First-principles data

We ran hybrid DFT (HSE06) on the (110) surface of Ni₂B (#225) (8.5 Å thin film) and found that its E_vac − EF is 5.04 eV. We ran DFT (r2SCAN) on the (110) surface of Ti₂NbIn (#123) (4.7 Å thin film) and found that its E_vac − EF is 4.47 eV.